- monoclinic FePS$_{3}$ in C2/m, monoclinic: rVV10 (remark: not the ground state) total magnetic moment per atom 0.00 Bohr magnetons per atom
- α-Fe: r²SCAN total magnetic moment per atom 2.63 Bohr magnetons per atom; vs lab value: saturation moment per atom 2.2 μB (bcc)
- Cs2CuF6 in Fm-3m, -3% uniaxial strain along [111], other dimensions held: vdW-DF-cx total magnetic moment per atom 0.00 Bohr magnetons per atom
- rhombohedral Co$_{3}$Fe$_{3}$S$_{8}$ in R-3m, rhombohedral, +3% biaxial strain in the (0001) plane: WC total magnetic moment per atom 0.24 Bohr magnetons per atom
- MnTi2ZrO6 in R3: r²SCAN total magnetic moment per atom 0.59 Bohr magnetons per atom
- Fe2Co3Pt in Cmmm, -3% uniaxial strain along [001]: PBE total magnetic moment per atom 1.83 Bohr magnetons per atom
- L10 MnPt: LAK total magnetic moment per atom 0.00 Bohr magnetons per atom
- trigonal LaO$_{6}$V$_{2}$Y in P-3m1, trigonal, spins alternating (0001) planes: PBE total magnetic moment per atom 0.00 Bohr magnetons per atom